First-principles data

r2SCAN-D4//ωB97X-D3(BJ) gives the entrance-channel complex of the protolysis RhF6(g) + (CH3)2NNH2(g) → Rh(CH3N(CH3)NH)F5(g) + HF(g) (S = 3/2) (remark: not checked against measurements) an enthalpy at 298 K with respect to the infinitely separated reactants of -271.0 kJ/mol.

PBE0-D3(BJ)//ωB97X-D3(BJ) gives the reactant adduct in the vapor-phase protolysis step MoO2Cl2 + CH3SH → MoO2(CH3S)Cl + HCl (calculated as a singlet) (remark: not checked against measurements) an enthalpy at 298 K with respect to the infinitely separated reactants of -36.9 kJ/mol.

PBE0-D3(BJ)//ωB97X-D3(BJ) predicts that the reactant complex of the gas-phase ligand exchange NiHCl + SiH4 → NiH2 + SiH3Cl (triplet) (remark: not checked against measurements) has an enthalpy at 298 K with respect to the infinitely separated reactants of -36.2 kJ/mol.

PBE0-D3(BJ)//ωB97X-D3(BJ) predicts that the entrance-channel complex of the protolysis IrF6(g) + CH3C(O)OH(g) → Ir(CH3C(O)O)F5(g) + HF(g) (S = 3/2) (remark: not checked against measurements; strong spin-orbit coupling is left out) has an enthalpy at 298 K with respect to the infinitely separated reactants of 17.2 kJ/mol.

r2SCAN-D4//ωB97X-D3(BJ) predicts that the reactant complex of the gas-phase protolysis Ti(N(CH3)2)2Cl2 + CH3OH → Ti(N(CH3)2)2(CH3O)Cl + HCl (calculated as a singlet) (remark: not checked against measurements) has an enthalpy at 298 K with respect to the infinitely separated reactants of -38.8 kJ/mol.

PBE0-D3(BJ)//ωB97X-D3(BJ) predicts that the GaClF2···SiCl3F product complex formed by gas-phase ligand exchange between GaF3 and SiCl4 (calculated as a singlet) (remark: not checked against measurements) has an enthalpy at 298 K with respect to the infinitely separated reactants of -114.8 kJ/mol.

PBE0-D3(BJ)//ωB97X-D3(BJ) predicts that the reactant complex of the gas-phase oxidative addition Ir(hfac)(CO) + CH3CH2I → Ir(C2H5)(hfac)I(CO) (singlet; hfac: hexafluoroacetylacetonate) (remark: not checked against measurements) has an enthalpy at 298 K with respect to the infinitely separated reactants of -171.1 kJ/mol.

r2SCAN-D4//ωB97X-D3(BJ) predicts that the reactant complex of the gas-phase oxidative addition Ru(Me-amd)2(CO) + CH4 → RuH(Me-amd)2(CH3)(CO) (singlet; Me-amd: N,N'-dimethylacetamidinate) (remark: not checked against measurements) has an enthalpy at 298 K with respect to the infinitely separated reactants of -21.2 kJ/mol.

r2SCAN-D4//ωB97X-D3(BJ) (ωB97X-V for some structures) gives the complex of Re(SiH3)Cl4 with SiH3Cl resulting from gas-phase silyl group transfer between ReCl5 and Si2H6 (total spin 1) (remark: not checked against measurements; strong spin-orbit coupling is left out) an enthalpy at 298 K with respect to the infinitely separated reactants of -68.1 kJ/mol.

PBE0-D3(BJ)//ωB97X-D3(BJ) gives the reactant complex of the gas-phase protolysis Hf(CH3O)4 + N2H4 → Hf(NH2NH)(CH3O)3 + CH3OH (singlet) (remark: not checked against measurements) an enthalpy at 298 K with respect to the infinitely separated reactants of -67.0 kJ/mol.

ωB97M-V//ωB97X-D3(BJ) predicts that the reactant complex of the gas-phase protolysis RuF5 + H2O2 → Ru(OOH)F4 + HF (quartet) (remark: not checked against measurements) has an enthalpy at 298 K with respect to the infinitely separated reactants of -76.1 kJ/mol.

r2SCAN-D4//ωB97X-D3(BJ) predicts that the reactant adduct in the vapor-phase protolysis step RhF6 + H2O2 → Rh(OOH)F5 + HF (S = 3/2) (remark: not checked against measurements) has an enthalpy at 298 K with respect to the infinitely separated reactants of -166.3 kJ/mol.

r2SCAN-D4//ωB97X-D3(BJ) predicts that an intermediate of the gas-phase reaction Mo(N(CH3)2)4 + cyclo[NHSiH2NHSiH2] → Mo(NHSiH2NHSiH2N(CH3)2)(N(CH3)2)3 (singlet, with both the old and the new bonds; second reactant: a molecular model of a silazane ring of two Si; surface modeled: silicon nitride) (remark: not checked against measurements; a structure keeps a stray imaginary mode) has an enthalpy at 298 K with respect to the infinitely separated reactants of -34.7 kJ/mol.

PW6B95-D3(BJ)//ωB97X-D3(BJ) gives the reactant adduct in the vapor-phase protolysis step WO2(OH)Cl + H2O → WO2(OH)2 + HCl (calculated as a singlet) (remark: not checked against measurements) an enthalpy at 298 K with respect to the infinitely separated reactants of -39.4 kJ/mol.

r2SCAN-D4//ωB97X-D3(BJ) gives an intermediate of the gas-phase protolysis Co(EtCp)2 + HI → Co(EtCp)I + EtCpH (doublet, whose only reacting bonds are the old Co-C and the new H-C; EtCpH: 1-ethylcyclopentadiene) (remark: not checked against measurements) an enthalpy at 298 K with respect to the infinitely separated reactants of 11.5 kJ/mol.

PW6B95-D3(BJ)//ωB97X-D3(BJ) predicts that an intermediate in the gas-phase ligand metathesis VOCl3 + AlI3 → VOCl2I + AlClI2 (2S+1 = 1, both reactant-side and product-side bonds present) (remark: not checked against measurements) has an enthalpy at 298 K with respect to the infinitely separated reactants of -48.8 kJ/mol.

PW6B95-D3(BJ)//ωB97X-D3(BJ) gives an intermediate in the gas-phase ligand metathesis ReF6 + BCl3 → ReClF5 + BCl2F (doublet (S = 1/2), with the breaking bond not yet broken and the forming bond already formed) (remark: not checked against measurements; strong spin-orbit coupling is left out) an enthalpy at 298 K with respect to the infinitely separated reactants of 45.7 kJ/mol.

r2SCAN-D4//ωB97X-D3(BJ) gives the reactant adduct in the vapor-phase protolysis step RuCl2(CO)3 + HCOOH → Ru(HCOO)Cl(CO)3 + HCl (calculated as a singlet) (remark: not checked against measurements) an enthalpy at 298 K with respect to the infinitely separated reactants of -132.7 kJ/mol.

r2SCAN-D4//ωB97X-D3(BJ) predicts that the reactant complex of the gas-phase protolysis Cu(P(CH3)3)Cp + HCOOH → Cu(P(CH3)3)(HCOO) + CpH (singlet) (remark: not checked against measurements) has an enthalpy at 298 K with respect to the infinitely separated reactants of -34.7 kJ/mol.

r2SCAN-D4//ωB97X-D3(BJ) predicts that an intermediate in the gas-phase ligand metathesis HfF4 + Ga(CH3)3 → Hf(CH3)F3 + Ga(CH3)2F (2S+1 = 1, both reactant-side and product-side bonds present) (remark: not checked against measurements) has an enthalpy at 298 K with respect to the infinitely separated reactants of -50.0 kJ/mol.

r2SCAN-D4//ωB97X-D3(BJ) gives the BCl(CH2CH3)2···Zn(C2H5)Cl product complex formed by gas-phase ligand exchange between BCl2CH2CH3 and Zn(C2H5)2 (calculated as a singlet) (remark: not checked against measurements) an enthalpy at 298 K with respect to the infinitely separated reactants of -130.6 kJ/mol.

ωB97M-V//ωB97X-D3(BJ) gives the reactant complex of the gas-phase abstraction Ti(CH3CH(CH3)O)4 + H → Ti(CH3CH(CH3)O)3(CH3C(CH3)O) + H2 (2S+1 = 2) (remark: not checked against measurements) an enthalpy at 298 K with respect to the infinitely separated reactants of 0.8 kJ/mol.

ωB97M-V//ωB97X-D3(BJ) predicts that the product complex (PC) for TaH3Cl2 + H2 → TaH4Cl + HCl (protolysis, gas phase) (calculated as a singlet) (remark: not checked against measurements) has an enthalpy at 298 K with respect to the infinitely separated reactants of 157.2 kJ/mol.

ωB97M-V//ωB97X-D3(BJ) gives the association complex formed by SiHCl(CH3)2 and Al(CH3)3 in the gas phase before they exchange ligands to yield SiH(CH3)3 and Al(CH3)2Cl (calculated as a singlet) (remark: not checked against measurements) an enthalpy at 298 K with respect to the infinitely separated reactants of -33.9 kJ/mol.